First-principles data

We ran PBE0-D3(BJ) on gaseous [CoCl2]2 (remark: a ground state's spin is unsure) and found that its energy of the septet relative to the singlet is 3.3 kJ/mol.